Calculated properties

Q: What does r²SCAN give for B6NP4As (P3m1)?
A: The unit-cell parameter a is 3.141 Å, the unit-cell parameter c is 15.56 Å, the calculated density is 3.468 g/cc and the average distance from each atom to its closest neighbor is 1.881 Å.